With DFT (r2SCAN), we obtain for Y_i in amorphous TiO2 (total charge +3, sample mean over the set of cells) (remark: a learned potential made the glass) a q_Bader(Y) at the migration saddle of 2.25 e, a net spin moment at the transition state of migration of 0.0 Bohr magnetons, a distance from Y to its nearest atom at the transition state of migration of 2.15 Å and an E_strain of the glass (transition state of migration) of 5.08 eV. Calculations on vacancy-mediated Y diffusion in cubic titanium nitride (TiN) (Fm-3m) (Ti-site substitutional–vacancy pair, vacancy also on the Ti site) with DFT (r2SCAN) yield a Bader charge on Y in the most stable configuration of 1.85 e, a m_Y, lowest-energy state of 0 Bohr magnetons, a relaxation volume in the lowest-energy state of 6.8 Å^3 and a nearest yttrium-nitrogen separation in the lowest-energy state of 2.21 Å. With DFT (r2SCAN), we obtain for amorphous Ti42Si8N50 with one Ti atom replaced by Y (site-averaged) (remark: a learned potential made the glass) a Bader charge of Y of 1.86 e, a volume enclosed by the zero-flux surfaces around Y of 12.8 Å^3, a magnetic moment of Y of 0 Bohr magnetons and a nearest-neighbour distance from Y of 2.22 Å. Calculations on a La-on-Al substitution next to an Y-on-Al substitution in α-alumina (R-3c) (charge 0, atom: Y with 10 O at 2.04 to 3.06 Å, part of the defect) with DFT (r2SCAN) yield a ground-state partial charge on yttrium from Bader analysis of 2.16 e. Calculations on an Al-on-Y substitution next to an Y monovacancy in cubic yttrium oxide (Ia-3) (Q = -3 e, one Y site with CN = 6, d(Y–O) = 2.28 Å, the other with CN = 6, d(Y–O) = 2.25–2.33 Å) with DFT (r2SCAN) yield a Bader charge on a single Y atom at 4.5 Å from the defect centre of 2.19 e, a Bader charge on a single Y atom at 4.7 Å from the defect centre of 2.19 e and a Bader charge on a single Y atom at 5.3 Å from the defect centre of 2.19 e. Calculations on vacancy-mediated Y diffusion in cubic rhodium aluminide (RhAl) (Pm-3m) (Al-site substitutional–vacancy pair, vacancy also on the Al site) with DFT (r2SCAN) yield a Bader atomic charge of yttrium in the transition-state configuration of 1.56 e, a m_Y at the TS of 0 Bohr magnetons, a relaxation volume at the saddle point of 13.6 Å^3, a d_min(Y-Rh) at the TS of 2.66 Å and a d_min(Y-Al) at the TS of 3.02 Å. Calculations on Y_i in amorphous Ta3N5 (total charge +3, sample mean over the set of cells) with DFT (r2SCAN) (remark: a learned potential made the glass) yield a q_Bader(Y) at the starting point of migration of 2.16 e, a net magnetic moment (spin) before the hop of 0.0 Bohr magnetons, a NN distance of Y (initial state, IS, of the migration path) of 2.25 Å and a host strain energy at the start of the migration path of 1.99 eV. With DFT (r2SCAN), we obtain for a Sn-on-Hf substitution next to an Y-on-Hf substitution in monoclinic hafnium oxide (P2_1/c) (charge -1, atom: Y with 7 O at 2.17 to 2.37 Å, part of the defect) a ground-state partial charge on yttrium from Bader analysis of 2.23 e. With DFT (r2SCAN), we obtain for an Y-on-Ta substitution in hexagonal tantalum nitride (TaN) (P-6m2) a Bader charge on Y of 1.63 e, a local magnetic moment on Y of 0.1 Bohr magnetons, a d_min(Y-N) of 2.32 Å and a d_min(Y-Ta) of 2.90 Å. Calculations on vacancy-mediated Y diffusion in tetragonal niobium trialuminide (NbAl3) (I4/mmm) (Al-site substitutional–vacancy pair, vacancy also on the Al site) with DFT (r2SCAN) yield a Bader charge on Y in the most stable configuration of 1.32 e, a m_Y, lowest-energy state of 0 Bohr magnetons, a relaxation volume in the lowest-energy state of 9.5 Å^3, a nearest yttrium-niobium separation in the lowest-energy state of 2.75 Å and a nearest yttrium-aluminum separation in the lowest-energy state of 2.85 Å. With DFT (r2SCAN), we obtain for an Y-on-Zr substitution next to an O monovacancy in monoclinic zirconia (P2_1/c) (charge -1, on the O site with 3 Zr at 2.05 to 2.16 Å, atom: Y with 6 O at 2.16 to 2.38 Å, part of the defect) (remark: the vacancy's electrons may be shared out unevenly) a ground-state partial charge on yttrium from Bader analysis of 2.10 e. With DFT (r2SCAN), we obtain for an Y-on-Ir substitution in cubic Al1 Ir1 (Pm-3m) a Bader charge on Y of 1.39 e, a local magnetic moment on Y of 0 Bohr magnetons, a relaxation volume of 14.9 Å^3, a d_min(Y-Al) of 2.75 Å and a d_min(Y-Ir) of 2.96 Å.